Calculated properties

At the MS-B86bl level, Ge<sub>4</sub>Si<sub>3</sub>C (Pm, No. 6) shows a density of states within about 0.4 eV of the Fermi level of 0.115 states/eV per atom. According to HISS, Zr<sub>2</sub>ZnAgIn<sub>2</sub> (P-6m2, No. 187) has a density of states within about 0.4 eV of the Fermi level of 0.379 states/eV per atom. According to rVV10, SnGePb (P3m1) has a density of states within about 0.4 eV of the Fermi level of 0.402 states/eV per atom. According to WC, La<sub>2</sub>Co<sub>4</sub>B<sub>2</sub>SiGe (Amm2, No. 38) has a density of states within about 0.4 eV of the Fermi level of 0.606 states/eV per atom. According to PBEsol, Zr<sub>6</sub>NiInGa (P-6, No. 174) has a density of states within about 0.4 eV of the Fermi level of 1.111 states/eV per atom, a shear modulus (Hill average) of 49.77 GPa, a Young's modulus (Hill average) of 130.2 GPa, a highest zone-centre vibration of the computed cell of 217.3 cm⁻¹, an energy of mixing from Zr6NiIn2 and Zr6NiGa2 in the P-62m structure of -0.707 meV/atom and a Poisson's ratio (Hill average) of 0.308. At the LDA level, HfNbTiN<sub>3</sub> (P312, No. 149) shows a density of states within about 0.4 eV of the Fermi level of 0.529 states/eV per atom. According to PBEsol, lautite (CuAsS) has a density of states within about 0.4 eV of the Fermi level of 0.105 states/eV per atom, a shear modulus (Hill average) of 31.33 GPa, a Young's modulus (Hill average) of 83.04 GPa, a Poisson's ratio (Hill average) of 0.325, a longitudinal speed of sound in a polycrystal of 4.926 km/s and a transverse speed of sound in a polycrystal of 2.507 km/s. At the vdW-DF-C09 level, Ta<sub>9</sub>Sn<sub>2</sub>Pb (C2/m, No. 12) (-3.6% (100) biaxial strain) shows a density of states within about 0.4 eV of the Fermi level of 0.956 states/eV per atom, an energy relative to the unstrained cell of 24.51 meV/atom and a mean in-plane stress, positive in tension of -2.941 GPa.